compound	space group	case	theory	vacuum work function [eV]
tetragonal CuBiSeO(100) surface	P4/nmm, no. 129	film 5.9 angstroms in thickness	PBE	3.99